Computed values

| crystal | system | theory | remark | result |
|---|---|---|---|---|
| Σ29 (423)[11-2] symmetric tilt grain boundary in CsCl-type RuAl | - | r²SCAN | - | radius of the largest interstitial hole, to the nearest nucleus 2.06 Å |
| a-InGaZnO₄ (cooling rate 270 K/ps) | O atom (neighbours Zn at 1.92 Å (which has 4 O), Zn at 1.95 Å (4 O), Zn at 1.99 Å (4 O), Zn at 2.03 Å (4 O); 3.13 Å from the defect) at an O vacancy (charge +2; the missing O was bonded to 2 In and 2 Zn; nearest metals In at 2.2 Å, In at 2.4 Å, Zn at 2.7 Å, Zn at 2.9 Å and Zn at 3.1 Å), broadened by 1 eV, energy scale aligned to the experimental peak of ZnO | LAK with a full core hole on r²SCAN geometries | not checked against measurements; a learned potential made the glass | peak cross-section of the O K-edge absorption (1st of 2 peaks) 1.51 Mb; peak cross-section of the O K-edge absorption (2nd of 2 peaks) 0.42 Mb |
| HCl adsorbed on Al/Sc-terminated Al3Sc(111) precovered with 8.6 Cl per nm² | 1.16 nm² cell | r²SCAN+rVV10//rev-vdW-DF2 | the same calculation in rev-vdW-DF2 missed its lab check on clean surfaces; an adsorbed state may be short-lived; it binds differently on the clean surface | change in adsorption energy from the clean surface (positive if weaker) 0.18 eV |
| hexagonal GaN (P63mc) in which Be substitutes for 1.39% of the Ga (dopant concentration 6.1×10²⁰ cm⁻³) | neutral dopants arranged periodically, fixed undoped r2SCAN cell, without spin-orbit interaction | TASK on r²SCAN geometries | not checked against measurements | Fermi level below the valence band edge (undoped host with as many holes in rigid bands) 0.106 eV; density of states at the Fermi level (undoped host with as many holes in rigid bands) 9.2e+21 per eV per cm³ |
| the aqueous oxidation of the Si-Ge bond of SiH2(GeH3)-GeH3 (a cluster model of SiGe) by H2O2 with NH3 | 3 further explicit waters, etchant at 1 mol/L, its parts already together, multistep oxidation | PBE0-D3(BJ)/SMD//B3LYP-D4 | this method missed its lab check; the change with temperature is unreliable; ωB97M-V's barriers for Ge and SiGe are far above those from measured etch rates | log10 of the Eyring rate per bond in s⁻¹ (80 °C, 1 mol/L of preassociated etchant) -0.7 |
| interstitial hydrogen in amorphous gallium zinc oxide (Ga:Zn = 1:5) | H bound to a pair of Zn atoms at distances of 1.71 and 1.75 Å, q = 0, no O closer to H than the one at 2.42 Å | r²SCAN | a learned potential made the glass | Bader charge of H -0.25 e |
| SiO2 on Si0.75Ge0.25(001) strained to Si | Si dangling bond (backed by two Si and one Ge, a centre of the Pb family) near the interface, 0.9 Å into the Si0.75Ge0.25 from interface 1, total charge -1, reaction: Si-H + H in a bond of the channel → bare Si + H2 | HSE | one path at one site in one model; the bonds that change differ from those named; this method missed its lab check | forward barrier 0.93 eV |
| bare Cu(111) slab | reaction HfCpCl3 → HfCl3* + C5H5* (HfCpCl3 = trichloro(cyclopentadienyl)hafnium) at a full inhibitor layer of aniline (bound by aniline → C6H6N* + ½ H2; 5.4 per nm²), less one molecule per cell,, surface cell area 1.48 nm² | r²SCAN+rVV10 | not checked against measurements; the top may be a constrained point on the way into the layer | transition-state energy (relative to the separated reactants) 1.82 eV; activation barrier (from the adsorbed state) 2.38 eV; shift of the transition-state energy by the inhibitor (inhibited less uninhibited surface, each at its best site) 1.97 eV |